Computed values

| Crystal | Theory | Remark | n-SBH [eV] | p-SBH [eV] |
|---|---|---|---|---|
| Co2Si(001) contact to cubic CdSe(110) | r²SCAN+rVV10 with HSE06 band edges | this method failed a lab check: a barrier's change between two metals on one substrate | -0.27 | 1.66 |